First-principles data

[PBEsol] Ti2Nb2In, (010)-oriented film, ≈11-Å-thick layer with the outermost In substituted by Sn, indices in the ordered crystal's lattice basis: average nearest-neighbor distance = 2.697 angstrom, separation of the outermost nuclei along the surface normal = 8.929 angstrom, distance from a substituted site to the nearest host atom in the film = 2.923 angstrom
[r2SCAN] V2MoB6 (P6/mmm, #191), neutral Vac_V center, 54-atom cell, chemical potentials of the pure elements: formation energy E_f = 1.59 eV
[r2SCAN] Au2CuSn3 (Cmcm, #63): calculated band gap Eg = 0.00 eV
[optB88-vdW] Ti3Ta2Nb2N7 (Cm, #8): density of electronic states g(E) within roughly 0.4 eV on either side of the Fermi level = 0.511 states/eV per atom
[HSE12] Ga6AlN7 (R3m, #160): calculated widest gap in the density of states around EF = 3.678 eV, calculated energy of the lowest unoccupied state relative to the highest occupied state = 3.678 eV
[PBEsol] YPd2Ga(100) slab (Pnma, #62), film 3.6 angstroms in thickness (remark: doubtful): density of electronic states g(E) within roughly 0.2 eV on either side of the Fermi level = 0.533 states/eV per atom
[PBEsol] BaNi4O8 (R-3m, #166), Mn_Ni center (site 1 of 2), 1 of 8 replaced: lattice parameter a = 5.709 angstrom, c lattice constant = 18.51 angstrom, mean dopant-site bond length (CN = 6) = 1.886 angstrom, ΔV_atom/V_atom = -0.018 %
[r2SCAN] Ca5ZnIn4(110) slab (P4/mmm, #123), film 5.3 angstroms in thickness: minimum interatomic distance = 3.020 angstrom
[MS1] Cr3Si-type triniobium aluminide: density of electronic states g(E) within roughly 0.4 eV on either side of the Fermi level = 1.210 states/eV per atom
[PBEsol] Li2Ba2SbBi (P-6m2), (11-20) surface, 12.3 Å film: calculated smallest valence-to-conduction band gap at the same k-point = 0.419 eV
[r²SCAN+rVV10] NaAg2Cl3(001) slab (I4/mmm, #139), film 16.4 angstroms in thickness: valence band maximum below the vacuum level = 5.78 eV
[PBEsol] Yb2PdIr3 (R-3m, #166) (remark: doubtful: two programs disagree under PBEsol): formation energy = -0.57 eV/atom